We ran rev-vdW-DF2//r²SCAN+rVV10 on the reaction [C5H9O2]* + Mo(CO)6 → [C5H9O2]Mo(CO)5* + CO at a full inhibitor layer of pivalic acid (bound by tBuCOOH → C5H9O2* + ½ H2; 3.9 per nm²), less one molecule per cell, on TiN (100), bare (lateral cell area: 1.78 nm²) (remark: not checked against measurements; from a constrained structure, not a true saddle; its electronic state is in doubt) and found that its barrier height measured from the adsorbed state is 4.89 eV.